{"compound": "ordered Hf0.5Ti0.5O2", "space_group": "I41/amd", "method": "LDA", "mean high-frequency relative permittivity": 5.045}
{"compound": "RbFe2As2(101) surface", "space_group": "I4/mmm", "system": "thickness t = 3.6 Å", "method": "GGA-PBEsol", "D(E) averaged from about 0.2 eV below to about 0.2 eV above EF [states/eV per atom]": 0.653, "spin polarization P close to the Fermi level [%]": -73.80, "max. atomic spin moment ms [μB]": 2.068}
{"compound": "RuPdSi4(11-20) surface", "space_group": "R-3m", "system": "thickness t = 8.0 Å", "method": "GGA-PBE", "remark": "doubtful: it includes the strain energy of another functional's geometry", "surface energy [J/m²]": 1.08}
{"compound": "SnSSe", "space_group": "P3m1", "system": "two-dimensional structure, 2-layer", "method": "PBE+D3(BJ)", "VBM depth below vacuum [eV]": 6.24}